Simulation summary

crystal & space group & system & measured & method & result \\
\hline
B2 NiGa & Pm-3m & - & - & DFT-PBEsol & density of states N(E) averaged over approximately EF ± 0.2 eV 0.428 states/eV per atom; average band velocity magnitude at EF 7.294 10⁵ m/s; Voigt–Reuss–Hill shear modulus 47.98 GPa; modulus of elasticity (Hill average) 132.0 GPa; elastic constant C11 198.1 GPa; elastic constant C12 165.4 GPa \\
Pt & - & under biaxial strain of +1.2% in the (001) plane & unstrained Pt (Fm-3m): resistivity = 10.6 μΩ cm (bulk) & DFT-r2SCAN & electron-phonon resistivity at 300 K 11.0 μΩ cm \\